DFT results

Formula  Case  Theory  Remark  Bader charge of Na (at the easiest hop's saddle) [e]  Bader volume of Na (at the easiest hop's saddle) [Å³]  Magnetic moment of Na (at the easiest hop's saddle) [μB]  Distance from Na to its nearest atom (at the easiest hop's saddle) [Å]
single interstitial Na atom in a-Ni50Ta50  inserted into the largest voids, then relaxed, average over sites  DFT-r2SCAN  a learned potential made the glass  0.70  6.6  0  2.41